{"compound": "Cr2Ir", "space_group": "Fd-3m", "method": "r²SCAN-L", "DOS near E_F (about ±0.4 eV) [states/eV per atom]": 0.811}
{"compound": "CuTi2Bi3", "space_group": "P-4m2", "system": "neutral Bi on the Ti site, calculated in a cell of 24 atoms", "method": "rMS-RPBEl", "DOS near E_F (about ±0.4 eV) [states/eV per atom]": 0.662}
{"compound": "La2Ir4ZnGe3", "space_group": "P-4m2", "method": "vdW-DF-C09", "DOS near E_F (about ±0.4 eV) [states/eV per atom]": 0.546}
{"compound": "NbPt12Al3", "space_group": "P4/mmm", "system": "neutral Al vacancy (site 2 of 2), calculated in a cell of 32 atoms", "method": "r²SCAN-L", "DOS near E_F (about ±0.4 eV) [states/eV per atom]": 0.594}
{"compound": "TaSe2", "space_group": "P-6m2", "system": "Bi substituting for Se (site 3 of 4), 1 in 24", "method": "HISS", "DOS near E_F (about ±0.4 eV) [states/eV per atom]": 0.528}
{"compound": "PtNi6Cu", "space_group": "P4/mmm", "method": "HISS", "DOS near E_F (about ±0.4 eV) [states/eV per atom]": 0.300, "spin polarization ratio near the Fermi energy [%]": -37.75, "largest on-site spin moment [Bohr magnetons]": 1.210}
{"compound": "NbO", "space_group": "Pm-3m", "system": "P replacing O, 16.7% P-doped", "method": "OFR2", "DOS near E_F (about ±0.4 eV) [states/eV per atom]": 0.376}
{"compound": "SrNi2Zn3", "space_group": "P6/mmm", "method": "vdW-DF3-opt2", "DOS near E_F (about ±0.4 eV) [states/eV per atom]": 0.508}
{"compound": "CrIr3", "space_group": "Pm-3m", "system": "Ag substituting for Cr, 1 in 8", "method": "DFT (PBEsol)", "DOS near E_F (about ±0.4 eV) [states/eV per atom]": 0.816, "spin polarization ratio near the Fermi energy [%]": 22.90, "net μ_spin per cell [Bohr magnetons]": 5.608, "largest on-site spin moment [Bohr magnetons]": 1.650}
{"compound": "Ti2Pt9Ge", "space_group": "P4/mmm", "method": "HSE06 hybrid DFT", "DOS near E_F (about ±0.4 eV) [states/eV per atom]": 0.263}
{"compound": "YCo2Si2", "space_group": "I4/mmm", "system": "Ge replacing Si, 25% Ge-doped", "method": "HSE06 hybrid DFT", "DOS near E_F (about ±0.4 eV) [states/eV per atom]": 0.239}
{"compound": "Zr2Cu2P3", "space_group": "P-1", "method": "r2SCAN meta-GGA", "DOS near E_F (about ±0.4 eV) [states/eV per atom]": 0.342}
{"compound": "W4Mo5", "space_group": "I4/mmm", "system": "Re replacing W, substituted fraction x = 1/12", "method": "r2SCAN meta-GGA", "DOS near E_F (about ±0.4 eV) [states/eV per atom]": 0.562}
{"compound": "AgGa2Se4", "space_group": "I-4", "system": "Al replacing Ga (site 1 of 2), substituted fraction x = 1/10", "method": "HSE06 hybrid DFT", "remark": "doubtful: it relaxed to a cell whose proportions differ from the given one's by over 8%", "DOS near E_F (about ±0.4 eV) [states/eV per atom]": 0.498}
{"compound": "HfNiGa", "space_group": "P-62m", "method": "DFT (PBEsol)", "DOS near E_F (about ±0.4 eV) [states/eV per atom]": 0.415}
{"compound": "RhNiP", "space_group": "P4/nmm", "system": "Cu substituting for Ni, 1 in 8", "method": "HSE06 hybrid DFT", "remark": "doubtful", "DOS near E_F (about ±0.4 eV) [states/eV per atom]": 0.163}
{"compound": "YPdAl5", "space_group": "P4/mmm", "system": "neutral H interstitial, 28-atom cell", "method": "r²SCAN+SOC", "DOS near E_F (about ±0.4 eV) [states/eV per atom]": 0.260}
{"compound": "Ti3VGeSi7", "space_group": "P2", "system": "neutral Ti vacancy (next to 10 Si), calculated in a cell of 36 atoms", "method": "MS-PBEl", "DOS near E_F (about ±0.4 eV) [states/eV per atom]": 0.398}
{"compound": "Zr2PdNiCu2Ga2", "space_group": "P-4m2", "system": "neutral Ni vacancy, calculated in a cell of 32 atoms", "method": "GAM", "DOS near E_F (about ±0.4 eV) [states/eV per atom]": 0.433}
{"compound": "Pt4Cu2Al9", "space_group": "P-1", "system": "neutral Al vacancy (next to 6 Al and 5 Pt), calculated in a cell of 30 atoms", "method": "DFT (PBEsol)", "DOS near E_F (about ±0.4 eV) [states/eV per atom]": 0.251}
{"compound": "Na3HgF6", "space_group": "R3", "method": "HSE12s", "remark": "doubtful: the average over energy may be far from the value at the Fermi level itself, and can even change the other way", "DOS near E_F (about ±0.4 eV) [states/eV per atom]": 0.544}
{"compound": "NbWIr3Co3", "space_group": "Amm2", "method": "r²SCAN+rVV10", "DOS near E_F (about ±0.4 eV) [states/eV per atom]": 0.539, "spin polarization ratio near the Fermi energy [%]": -21.82, "largest on-site spin moment [Bohr magnetons]": 1.325}
{"compound": "In4GaAlSb6", "space_group": "C2", "system": "Sn substituting for In (site 1 of 4), 25% Sn", "method": "MS1", "DOS near E_F (about ±0.4 eV) [states/eV per atom]": 0.411}
{"compound": "FeCo2F6", "space_group": "P-31m", "system": "Cu replacing Co, substituted fraction x = 1/6", "method": "r2SCAN meta-GGA", "remark": "doubtful: the cells may differ in a second way, such as a distortion that only some of them made, so their differences needn't come from the stated change", "DOS near E_F (about ±0.4 eV) [states/eV per atom]": 0.432, "spin polarization ratio near the Fermi energy [%]": -3.62}
{"compound": "NbSn5", "space_group": "Pmma", "system": "Ta replacing Nb, substituted fraction x = 1/4", "method": "BLYP", "DOS near E_F (about ±0.4 eV) [states/eV per atom]": 0.475}
{"compound": "IrAl3", "space_group": "P63/mmc", "system": "Pt replacing Ir, 5.56% Pt-doped", "method": "DFT (PBEsol)", "DOS near E_F (about ±0.4 eV) [states/eV per atom]": 0.237}
{"compound": "Pd9Al2Bi", "space_group": "P4/mmm", "method": "HSE06 hybrid DFT", "DOS near E_F (about ±0.4 eV) [states/eV per atom]": 0.406}
{"compound": "HfNi6Si4", "space_group": "P-6m2", "system": "neutral Ni vacancy (11-fold site), calculated in a cell of 33 atoms", "method": "SG4", "remark": "doubtful: the average over energy may be far from the value at the Fermi level itself, and can even change the other way", "DOS near E_F (about ±0.4 eV) [states/eV per atom]": 0.494}
{"compound": "hexagonal Sb2Te", "system": "Se replacing Te (6-fold site), substituted fraction x = 1/12", "method": "HSEsol", "remark": "doubtful", "DOS near E_F (about ±0.4 eV) [states/eV per atom]": 0.096}
{"compound": "Ca4Cu", "space_group": "Pm-3m", "system": "Li substituting for Cu, 1 in 8", "method": "r2SCAN meta-GGA", "DOS near E_F (about ±0.4 eV) [states/eV per atom]": 0.987}
{"compound": "MgZr2In", "space_group": "P4/mmm", "method": "r²SCAN+SOC", "DOS near E_F (about ±0.4 eV) [states/eV per atom]": 0.779}
{"compound": "L12 Ni3Fe", "space_group": "Pm-3m", "system": "Cd substituting for Ni, 1 in 24", "method": "PBEsol+SOC", "DOS near E_F (about ±0.4 eV) [states/eV per atom]": 0.934, "largest on-site spin moment [Bohr magnetons]": 2.832, "magnitude of the largest atomic orbital magnetic moment [Bohr magnetons]": 0.060}